glassy GeO2, reaction Ge-O + HF → Ge-F + H-O of one molecule with one Ge-O bond, at one 1.77 Å bond picked for a low product, with the attacked Ge bonded to 4 O, and the leaving O to 2 Ge at an angle of 114° to the bond by transition-state theory on r²SCAN+rVV10 (remark: not checked against measurements; a learned potential made the glass; no tunnelling or back reaction) -> log₁₀(k0/s⁻¹) at 900 °C, with the zero-point term absorbed into the prefactor k0 13.4
amorphous Al2O3 surface bearing 7.2 OH groups per nm², 1,2,4-triazole adsorbed, 1.11 nm² cell by ωB97M-V//r²SCAN+rVV10 (remark: not checked against measurements; includes a surface proton's move; one patch of a glass that a learned potential made; the slab has a lower form) -> non-dissociative adsorption energy (negative if bound) -1.58 eV